DFT results

At the harmonic transition-state theory on RPBE//rev-vdW-DF2 level, fluorine transfer to the surface (RuF5* → RuF4* + F*) on Al-terminated RuAl(100) with an initial Al adatom density of 14.9 nm⁻² (A = 1.07 nm²) (remark: the surface itself rearranges; the layer is metastable; may be too fast, as any rise to the separated fragments isn't counted; further bonds break past the saddle) shows a log₁₀ of the surface reaction probability per collision from the gas phase at 300 °C of 0.0. At the harmonic transition-state theory on RPBE//rev-vdW-DF2 level, the reaction Co(iPr-dad)2* → Co(CH3CH(CH3)NCHCNCH(CH3)CH3)(iPr-dad)* + H* on Si-terminated CoSi2(111) precovered with 16.1 Si per nm² (1.49 nm² cell, iPr-dad: 1,4-diisopropyl-1,4-diazabutadiene) (remark: the barrier may be too high, as the path starts above the reactants' lowest state; may be too fast, as any rise to the separated fragments isn't counted) shows a log₁₀ of the surface reaction probability per collision from the gas phase at 300 °C of -22.0. At the harmonic transition-state theory on RPBE//rev-vdW-DF2 level, the reaction MoCp2Cl2* → MoCpCl2* + (Cp)* on Mo(110) precovered with 1.7 (Cp) per nm² (A = 1.75 nm²) (remark: the path may rise further; any barrier to entering the layer is left out; only an estimate, as no saddle converged; may be too fast, as any rise to the separated fragments isn't counted) shows a log10 γ (reaction probability per gas-phase collision with the surface, no blocking by the layer, 300 °C) of -9.3. According to harmonic transition-state theory on rev-vdW-DF2, the reaction Ir(C2H4)2(Cp)* → Ir(cyclo[CCHCHCHCH])(C2H4)2* + H* on Ir(211) precovered with 7.7 CO per nm² (A = 1.82 nm²) (remark: this method missed its lab check on clean surfaces' barriers; the barrier may be far too high, as the top wasn't joined to the reactant; any barrier to entering the layer is left out; no saddle, as the path falls straight to the products; may be too fast, as any rise to the separated fragments isn't counted) has a log10 γ (reaction probability per gas-phase collision with the surface, no blocking by the layer, 300 °C) of -1.9. At the harmonic transition-state theory on rev-vdW-DF2 level, RhCl(PF3)2* dissociation into RhCl(PF3)* and PF3* on O-precovered Rh(211) (7.9 O/nm²) (A = 1.78 nm²) (remark: this method missed its lab check on clean surfaces' barriers; the barrier may be far too high, as the path may not begin at the reactant's lowest pose; the layer rearranges into a higher form than its reference, and a lower one may exist; may be too fast, as any rise to the separated fragments isn't counted) shows a log10 γ (reaction probability per gas-phase collision with the surface, no blocking by the layer, 300 °C) of 0.0. According to harmonic transition-state theory on rev-vdW-DF2, the reaction AlH3(N(CH3)3)* → AlH3* + N(CH3)3* on Al/Sc-terminated Al3Sc(111) precovered with 2.5 acac per nm² (2.03 nm² cell, acac: acetylacetonate) (remark: this method missed its lab check on clean surfaces' barriers; the barrier may be too high, as the path starts above the reactants' lowest state; may be too fast, as any rise to the separated fragments isn't counted) has a log10 γ (reaction probability per gas-phase collision with the surface, no blocking by the layer, 300 °C) of -8.5. At the harmonic transition-state theory on RPBE//rev-vdW-DF2 level, adsorbed SiCl4 → adsorbed SiCl3 + adsorbed Cl on Ni/Si-terminated NiSi(111) bearing 1.3 iPr-amd ligands per nm² (1.54 nm² cell, iPr-amd: N,N'-diisopropylacetamidinate) (remark: DFT didn't follow the whole path; may be too fast, as any rise to the separated fragments isn't counted) shows a log10 γ (reaction probability per gas-phase collision with the surface, no blocking by the layer, 300 °C) of -19.1. At the harmonic transition-state theory on RPBE//rev-vdW-DF2 level, the reaction SiHCl3* → SiHCl2* + Cl* on Si-terminated MnP-type RhSi(011) (axes b < a < c) precovered with 12.6 Si per nm² (1.58 nm² cell) (remark: the search may have missed a lower arrangement of the layer; the saddle is mainly another motion than the bond's breaking) shows a log₁₀ of the surface reaction probability per collision from the gas phase at 300 °C of -12.7. At the harmonic transition-state theory on optB88-vdW//rev-vdW-DF2 level, the reaction Ru(acac)2(CO)2* → Ru(acac)(CO)2* + acac* on Ru(0001) precovered with 3.8 NH per nm² (1.59 nm² cell, acac: acetylacetonate) (remark: the same calculation in rev-vdW-DF2 missed its lab check on clean surfaces' barriers; any barrier to entering the layer is left out; DFT didn't follow the whole path; may be too fast, as any rise to the separated fragments isn't counted) shows a log10 γ (reaction probability per gas-phase collision with the surface, no blocking by the layer, 300 °C) of 0.0. At the harmonic transition-state theory on rev-vdW-DF2 level, the elementary step AlI3* → AlI2* + I* on the Al termination of Al3Ta(110) at 17.9 nm⁻² Ta precoverage (A = 1.4 nm²) (remark: this method missed its lab check on clean surfaces' barriers; may be too fast, as any rise to the separated fragments isn't counted; further bonds break past the saddle) shows a log₁₀ of the surface reaction probability per collision from the gas phase at 300 °C of 0.0. According to harmonic transition-state theory on rev-vdW-DF2, F loss from SiF4* to form SiF3* and F* on the Si-terminated (112) facet of tetragonal-phase WSi2 already carrying 14.5 Si adatoms per nm² (A = 1.24 nm²) (remark: this method missed its lab check on clean surfaces' barriers; the barrier may be far too high, as the path may not begin at the reactant's lowest pose; the search may have missed a lower arrangement of the layer; DFT didn't follow the whole path) has a log₁₀ of the surface reaction probability per collision from the gas phase at 300 °C of -7.4. At the harmonic transition-state theory on RPBE//rev-vdW-DF2 level, TiCl4* → TiCl3* + Cl* over Al-terminated Al3Ti(110) in the presence of 5.7 C2H5 per nm² (A = 1.4 nm²) (remark: the program warned about an electronic state; the layer rearranges into a higher form than its reference, and a lower one may exist; only an estimate, as no saddle converged; may be too fast, as any rise to the separated fragments isn't counted) shows a log10 γ (reaction probability per gas-phase collision with the surface, no blocking by the layer, 300 °C) of -22.8.